Formula; Case; Method; Remark; ν_O-H (harmonic) [1/cm]; O-H bond length [Å]; q_Bader(H) [e]
interstitial H in amorphous In-Ga-Zn oxide (In:Ga:Zn = 4:2:3); charge +1, as a hydroxyl whose O is bonded to Zn at 1.97 Å, In at 2.15 Å, Zn at 2.24 Å, with the next O 1.69 Å from H; r2SCAN; "a learned potential made the glass; this method's wavenumbers just missed their lab check"; 2948; 1.005; 0.62